Calculated properties

At the LAK on r2SCAN geometries level, a Zn atom (bonded to 4 O; 2.59 Å from the defect) at interstitial H (charge -1; as a hydroxyl; nearest metals In at 2.6 Å, Zn at 2.6 Å, Ga at 2.7 Å, Ga at 2.8 Å and In at 3.0 Å) in a-InGaZnO<sub>4</sub> (remark: such values missed their lab check; a learned potential made the glass; metals trap two of the electrons, and in HSE06 such forms are almost never as stable as charge +1; includes a lasting rearrangement of the glass) shows a quadrupole coupling C_Q of ⁶⁷Zn of 14.1 MHz.